First-principles data

monoclinic Ba₄Tl₃InAs₄ (Cm) was studied in PET-OMat-S (machine-learned potential), where its volume equals 35.0 Å³/atom.